Calculated properties

With r2SCAN-D4//ωB97X-D3(BJ), we obtain for gas-phase AlH⁺ production via e⁻ + AlH(NiPr$_2$) → AlH⁺ + NiPr$_2$ + 2e⁻ (remark: not checked against measurements) a thermochemical threshold energy at 0 K of 10.56 eV. Calculations on the gas-phase dissociative ionization e⁻ + i-C3F7CN → CF3CFCN + CF3⁺ + 2 e⁻ (parent molecule: heptafluoroisobutyronitrile) with ωB97M-V//ωB97X-D3(BJ) yield a thermochemical threshold energy at 0 K of 12.39 eV. With PBE0-D3(BJ)//ωB97X-D3(BJ), we obtain for the gas-phase dissociative ionization e⁻ + Zr(OMe)3(SMe) → Zr(OMe)2(SMe)⁺ + OCH3 + 2 e⁻ (remark: not checked against measurements) a thermochemical threshold energy at 0 K of 10.71 eV. Calculations on the gas-phase EI fragmentation TiF$_3$(OH) + e⁻ → [TiF$_2$(OH)]⁺ + F + 2e⁻ with ωB97M-V//ωB97X-D3(BJ) (remark: not checked against measurements) yield a thermochemical threshold energy at 0 K of 14.31 eV. Calculations on the gas-phase dissociative electron attachment e⁻ + SnMe3(NMe2) → SnMe2(NMe2)⁻ + CH3 with PBE0-D3(BJ)//ωB97X-D3(BJ) (remark: not checked against measurements) yield a thermochemical threshold energy at 0 K of 1.11 eV. Calculations on gas-phase P(OH)$_2$⁺ production via e⁻ + P(OH)$_3$ → P(OH)$_2$⁺ + OH + 2e⁻ with PBE0-D3(BJ)//ωB97X-D3(BJ) (remark: not checked against measurements) yield a thermochemical threshold energy at 0 K of 11.58 eV. With CCSD(T)//ωB97X-D3(BJ), we obtain for the gas-phase electron-impact dissociative ionization PbOF$_2$ + e⁻ → F⁺ + PbOF + 2e⁻ (remark: not checked against measurements) a thermochemical threshold energy at 0 K of 19.71 eV. With B2GP-PLYP-D3(BJ)//ωB97X-D3(BJ), we obtain for the dissociative attachment process e + GeFBr$_2$ → Br⁻ + GeFBr in the gas phase (remark: not checked against measurements) a thermochemical threshold energy at 0 K of -1.91 eV. With PBE0-D3(BJ)//ωB97X-D3(BJ), we obtain for the gas-phase dissociative ionization e⁻ + GeMe2Cl → GeMe2⁺ + Cl + 2 e⁻ (remark: not checked against measurements) a thermochemical threshold energy at 0 K of 10.99 eV. Calculations on IrF⁻ formation by electron attachment to gas-phase IrFCl with loss of a neutral chlorine atom with PBE0-D3(BJ)//ωB97X-D3(BJ) (remark: not checked against measurements) yield a thermochemical threshold energy at 0 K of 2.42 eV. With B2GP-PLYP-D3(BJ)//ωB97X-D3(BJ), we obtain for gas-phase TaCl$_2$⁺ production via e⁻ + TaCl$_2$(OH) → TaCl$_2$⁺ + OH + 2e⁻ (remark: not checked against measurements; a ground state's spin is unsure) a thermochemical threshold energy at 0 K of 13.18 eV. With r2SCAN-D4//ωB97X-D3(BJ), we obtain for the gas-phase DEA reaction IrCl3Br + e⁻ → IrCl2Br + Cl⁻ (remark: not checked against measurements; a ground state's spin is unsure) a thermochemical threshold energy at 0 K of -0.98 eV. Calculations on the dissociative attachment process e + SO$_2$Br → Br⁻ + SO$_2$ in the gas phase with PBE0-D3(BJ)//ωB97X-D3(BJ) (remark: not checked against measurements) yield a thermochemical threshold energy at 0 K of -2.94 eV. Calculations on the gas-phase dissociative ionization e⁻ + AlCl3(py) → AlCl2(py) + Cl⁺ + 2 e⁻ (py: pyridine) with B2GP-PLYP-D3(BJ)//ωB97X-D3(BJ) (remark: not checked against measurements) yield a thermochemical threshold energy at 0 K of 18.22 eV. Calculations on dissociative electron attachment to gas-phase AlF(NH$_2$)$_2$ forming NH$_2$⁻ and AlF(NH$_2$) with r2SCAN-D4//ωB97X-D3(BJ) (remark: not checked against measurements) yield a thermochemical threshold energy at 0 K of 3.80 eV. Calculations on the gas-phase dissociative electron attachment e⁻ + MeCHO → CH3CO + H⁻ (parent molecule: acetaldehyde) with ωB97M-V//ωB97X-D3(BJ) (remark: not checked against measurements) yield a thermochemical threshold energy at 0 K of 3.00 eV. With PBE0-D3(BJ)//ωB97X-D3(BJ), we obtain for the electron-impact fragmentation of SiF$_2$Br$_2$ gas into the cation SiFBr$_2$⁺ and the atomic anion F⁻ (remark: not checked against measurements) a thermochemical threshold energy at 0 K of 11.13 eV. Calculations on the gas-phase electron-impact dissociative ionization IrClBr + e⁻ → Br⁺ + IrCl + 2e⁻ with B2GP-PLYP-D3(BJ)//ωB97X-D3(BJ) (remark: not checked against measurements; includes a large, rough spin-orbit shift) yield a thermochemical threshold energy at 0 K of 15.09 eV. Calculations on the gas-phase dissociative ionization e⁻ + SbH2(SH) → SbH(SH)⁺ + H + 2 e⁻ with ωB97M-V//ωB97X-D3(BJ) (remark: not checked against measurements) yield a thermochemical threshold energy at 0 K of 10.45 eV. Calculations on Ti(OH)⁻ formation by electron attachment to gas-phase TiO(OH) with loss of a neutral oxygen atom with ωB97M-V//ωB97X-D3(BJ) (remark: not checked against measurements) yield a thermochemical threshold energy at 0 K of 6.02 eV. Calculations on the dissociative attachment process e + OsOF → O⁻ + OsF in the gas phase with PBE0-D3(BJ)//ωB97X-D3(BJ) (remark: not checked against measurements; includes a large, rough spin-orbit shift) yield a thermochemical threshold energy at 0 K of 4.48 eV. With r2SCAN-D4//ωB97X-D3(BJ), we obtain for the gas-phase dissociative ionization e⁻ + InH(NMe3) → In(NMe3)⁺ + H + 2 e⁻ (remark: not checked against measurements) a thermochemical threshold energy at 0 K of 7.40 eV. Calculations on the dissociative attachment process e + MgH$_2$ → H⁻ + MgH in the gas phase with B2GP-PLYP-D3(BJ)//ωB97X-D3(BJ) (remark: not checked against measurements) yield a thermochemical threshold energy at 0 K of 2.36 eV. Calculations on the gas-phase dissociative ionization e⁻ + c-C4HF7 → C4HF6⁺ (SMILES F[C]1C(F)C(F)(F)C1(F)F) + F + 2 e⁻ (parent molecule: heptafluorocyclobutane) with B2GP-PLYP-D3(BJ)//ωB97X-D3(BJ) (remark: this method's mean absolute error is over its lab check's limit) yield a thermochemical threshold energy at 0 K of 14.38 eV.